Relaxed structures from a DFT study of the reaction SiH3N(CH3)2* → N(CH3)2* + SiH3* on Si-terminated TaSi2(10-12) precovered with 7.9 Br per nm²

They can include metastable forms and reference structures, such as a clean host or a free molecule. Learned potentials proposed many of the starting structures, and made any amorphous part.

A slab (Br12Si60Ta27), relaxed in rev-vdW-DF2 with the first 45 atoms held:
99
Lattice="14.3049 0 0 -4.6427 10.6756 0 0 0 27.5" pbc="T T F"
Si 10.787 1.638 6
Si 6.519 2.264 6.038
Si -0.298 5.197 6
Si 9.74 5.822 6.038
Si 2.923 8.755 6
Si -1.344 9.381 6.038
Si 13.721 0.529 6.488
Si 2.636 4.087 6.488
Si 5.857 7.646 6.488
Ta 8.317 0.564 6.88
Si 4.068 1.101 6.86
Ta 11.538 4.123 6.88
Si 7.289 4.66 6.86
Ta 0.454 7.681 6.88
Si 10.509 8.218 6.86
Ta 0.257 3.004 7.31
Ta 3.478 6.563 7.31
Ta 6.698 10.121 7.31
Ta 1.67 0.107 7.74
Ta 4.891 3.665 7.74
Ta 8.112 7.224 7.74
Si 9.069 3.049 7.759
Si -2.015 6.607 7.759
Si 1.205 10.166 7.759
Si 12.182 1.921 8.132
Si 1.098 5.48 8.132
Si 4.319 9.038 8.132
Si 6.761 2.045 8.581
Si 2.493 2.671 8.62
Si 9.981 5.604 8.581
Si 5.714 6.229 8.62
Si -1.103 9.162 8.581
Si 8.935 9.788 8.62
Si 9.695 0.936 9.069
Si -1.389 4.494 9.069
Si 1.831 8.053 9.069
Si 0.042 1.508 9.442
Si 3.263 5.067 9.442
Si 6.483 8.625 9.442
Ta 4.291 0.971 9.461
Ta 7.512 4.53 9.461
Ta 10.733 8.088 9.461
Ta 10.536 3.411 9.891
Ta -0.548 6.97 9.891
Ta 2.672 10.528 9.891
Ta 11.94 0.515 10.312
Si 5.061 3.454 10.337
Ta 0.863 4.069 10.326
Si 8.278 7.014 10.332
Ta 4.085 7.628 10.263
Si -2.825 10.54 10.295
Si 8.148 2.325 10.68
Si 11.395 5.864 10.703
Si 0.312 9.437 10.671
Si 1.723 6.663 11.135
Si 9.105 9.517 11.145
Si 2.675 2.426 11.197
Si 12.805 3.097 11.197
Si 4.968 10.198 11.164
Si 5.869 6.009 11.309
Si 8.931 4.816 11.633
Si 5.639 1.362 11.694
Si -2.171 8.469 11.697
Ta 0.262 1.311 11.969
Ta 3.493 4.949 11.969
Si 10.302 1.858 12.111
Si -0.71 5.422 12.154
Ta 6.713 8.544 12.175
Si 2.549 9 12.153
Ta 3.241 0.211 12.4
Ta 9.805 7.302 12.42
Ta 6.536 3.76 12.503
Ta 7.868 0.846 12.746
Ta 0.109 7.977 12.773
Ta 11.129 4.495 12.873
Si 4.264 7.354 12.885
Si 1.217 3.505 13.002
Si 7.511 6.185 13.108
Si 12.39 1.971 13.248
Si -3.759 9.735 13.215
Si 4.004 2.743 13.302
Si 1.482 5.772 13.376
Si 0.89 10.309 13.428
Si -2.117 6.825 13.611
Si 8.921 3.024 13.703
Si 4.758 9.673 13.729
Si 8.176 10.283 13.657
Br 9.578 5.816 14.741
Br 6.772 7.411 14.919
Br -2.299 10.48 14.982
Br 12.525 3.546 15.06
Br 6.279 4.115 15.058
Br 6.515 0.66 15.215
Br 1.375 7.223 15.215
Br 3.198 3.046 15.482
Br 9.309 2.593 15.934
Br -1.99 7.127 15.897
Br 4.621 9.421 16.026
Br 8.3 10.484 15.955
